Simulation summary

N12 predicts that the (0001) face of rhombohedral Pd$_{3}$AuSn$_{2}$Sb$_{6}$ (space group R-3, rhombohedral) (7.5 Å thick film) (remark: doubtful: it includes the strain energy of another functional's geometry) has a surface energy of 0.8 J/m².